Calculated properties

[HSE06 on r2SCAN geometries] low-density non-crystalline InGaZnO₄ (mass density 5.24 g/cm³), Ga atom (bonded to 4 O at 1.81 to 1.89 Å), defect-free, quenched sample 6 (remark: such values missed their lab check; a learned potential made the glass): C_Q(⁷¹Ga) = 14.3 MHz